Simulation summary

tetragonal Ir2CoPt (P4mm, no. 99) was studied in DFT-HSE06, where its calculated band gap equals 0.00 eV.

tetragonal Au4SiO4 (P42/n, no. 86) was studied in TASK, where its calculated band gap equals 1.35 eV.

Within DFT-HSE06, the (110) facet of tetragonal Zn2OSe (I-42d, no. 122) (7.2 Å thick film) is found to have a calculated band gap of 2.43 eV.

Within PBEsol+D3(BJ), the (010) facet of orthorhombic SrMgH4 (Cmc21, no. 36) (19.9 Å thick film) is found to have a calculated band gap of 2.52 eV.

Within vdW-DF3-opt1, orthorhombic Ta2C (ditantalum carbide) (Pnma, no. 62) is found to have a calculated band gap of 0.00 eV. In experiments on Ta2C (hexagonal), the band gap is 0 eV (metallic, no gap).

The (100) facet of tetragonal BaZnAl3 (I-4m2, no. 119) (11.2 Å thick film) was studied in DFT-HSE06, where its calculated band gap equals 0.00 eV.

The (11-20) facet of trigonal SrMg2P2 (P-3m1, no. 164) (8.6 Å thick film) was studied in DFT-r2SCAN, where its calculated band gap equals 2.00 eV.

The (001) facet of orthorhombic ZnSi2O5 (Cmcm, no. 63) (4.9 Å thick film) was studied in DFT (LDA), where its calculated band gap equals 2.58 eV.